Computed values

At the hybrid DFT (HSE06) level, W_V in tetragonal iron vanadate (I-4m2, #119) (substitution level 1/4) (remark: doubtful: the run may have ended in a false, metastable or unconverged electronic or spin state) shows a computed widest gap in the density of states around E_F of 3.296 eV, a computed E_gap (HOMO-LUMO) of 0.000 eV and a net magnetic moment of the simulation cell (spin only) of 0.000 μ_B. When undoped FeVO4 (P-1) is measured, the optical gap is 2.1 eV.
At the DFT (r2SCAN) level, the (100) surface of MgScZr (P4/nmm) (8.0 Å film) shows a near-Fermi-level density of states (DOS, window half-width ≈ 0.2 eV) of 1.225 states/eV per atom.